When Cd6O20TeTi6 (space group P1) is calculated with r2SCAN meta-GGA, the enthalpy of formation is -2.37 eV atom⁻¹.

When ThSe (space group Pm-3m) is calculated with r2SCAN meta-GGA, the net magnetic moment μ is 0.00 μ_B/atom.